compound	symmetry	theory	result
Mn$_2$VSbO$_6$	P2$_1$/c	r2SCAN+U	elastic constant C$_{44}$ 80.3 GPa; elastic constant C$_{55}$ 78.8 GPa; elastic constant C$_{66}$ 87.6 GPa; elastic constant C$_{15}$ -0.2 GPa; elastic constant C$_{25}$ -2.3 GPa; elastic constant C$_{35}$ 2.3 GPa
V$_6$W$_5$Mn	Immm	DFT-r2SCAN	elastic constant C$_{11}$ 334 GPa; elastic constant C$_{12}$ 149 GPa; elastic constant C$_{13}$ 182 GPa; elastic constant C$_{22}$ 385 GPa; elastic constant C$_{23}$ 132 GPa; elastic constant C$_{33}$ 322 GPa
CdAs2	Pna21	r2SCAN+rVV10	elastic constant C$_{44}$ 31.1 GPa; elastic constant C$_{55}$ 22.5 GPa; elastic constant C$_{66}$ 22.4 GPa
Li2SnSe3	Cc	r2SCAN+rVV10	elastic constant C$_{11}$ 45.1 GPa; elastic constant C$_{12}$ 22.0 GPa; elastic constant C$_{13}$ 21.5 GPa; elastic constant C$_{22}$ 43.7 GPa; elastic constant C$_{23}$ 20.2 GPa; elastic constant C$_{33}$ 56.5 GPa
BaSrSiO4	P21/m	DFT-r2SCAN	elastic constant C$_{44}$ 27.7 GPa; elastic constant C$_{55}$ 38.4 GPa; elastic constant C$_{66}$ 10.0 GPa; elastic constant C$_{15}$ -32.5 GPa; elastic constant C$_{25}$ -4.9 GPa; elastic constant C$_{35}$ -5.2 GPa
Fe6AlB2	Immm	DFT-r2SCAN	elastic constant C$_{44}$ 134 GPa; elastic constant C$_{55}$ 54.9 GPa; elastic constant C$_{66}$ 131 GPa
AgMn(SeO4)2	P-1	DFT-r2SCAN	elastic constant C$_{45}$ 0.9 GPa; elastic constant C$_{46}$ -2.7 GPa; elastic constant C$_{56}$ 4.6 GPa
In3S4	Fd-3m	DFT-r2SCAN	elastic constant C$_{11}$ 70.1 GPa; elastic constant C$_{12}$ 57.2 GPa; elastic constant C$_{44}$ 16.5 GPa